Computed values

According to r2SCAN, NaPF6 [P42/mcm] has a formation enthalpy of -2.94 eV per atom.
According to r2SCAN, PaH2 [R-3m] has a ρ of 10.38 g cm⁻³, a crystal binding energy relative to isolated atoms of 3.98 eV per atom and a Fermi-level density of states of 0.476 per eV per atom.